Q: What does PET-OMat-S (machine-learned potential) give for Co₈TiLi₃Si₄ [Pm3̄m]?
A: The volume is 10.6 A^3/atom.

Task: estimate the GGA-PBEsol result for Cd₃ZnMn₃Sc₂ [Cm].
Answer: volume 15.9 A^3/atom